* Nb4Ta3ZrN8 (No. 156): PBE formation energy -1.2 eV per atom
* Ru2TiHfO8 (No. 10): PBEsol formation energy -2.1 eV per atom